Calculated properties

formula	case	theory	remark	dTS(Sn–O) of the bond formed in the reaction [Å]	dTS(Cl–Si) of the bond formed in the reaction [Å]	Sn–Cl separation at the saddle point for the bond that breaks [Å]	O–Si separation at the saddle point for the bond that breaks [Å]	lower bound on the imaginary frequency along the reaction coordinate at the transition state [cm⁻¹]
dried non-crystalline SiO₂ featuring exposed, strained Si sites and free OH groups at an areal density of 1.4 nm⁻²	reaction SnCl4 → SnCl3* + Cl* (opening one of the surface's Si-O bonds), surface cell area 1.45 nm²	r2SCAN+rVV10	an unconfirmed saddle; one patch of a glass that a learned potential made; the slab has a lower form	2.49	2.90	2.33	1.89	25